Q: What does r2SCAN give for ytterbium-doped Hf0.5Zr0.5O2 in the polar Pca2_1 phase, Yb on 6.25% of cation sites with compensating V_O on 1.56% of O sites (stress-free boundary conditions, one quasirandom Hf15Zr15Yb2O63 simulation cell, whole-cell polarization switching that swaps polar and spacer layers) (remark: not checked against measurements)?
A: The switching barrier is 49.0 meV per formula unit, the energy of the reversed state relative to the start, with the dopants left in place is 14.1 meV per formula unit and the spontaneous polarization (half the charge switched along c) is 47.3 μC/cm².

Q: What does rev-vdW-DF2 give for Br loss from adsorbed MoNBr3 to give MoNBr2* and Br* on β-Mo2N(001) with Mo/N termination (remark: this method puts whole depositions too far uphill)?
A: The reaction energy (each species adsorbed separately) is -0.06 eV.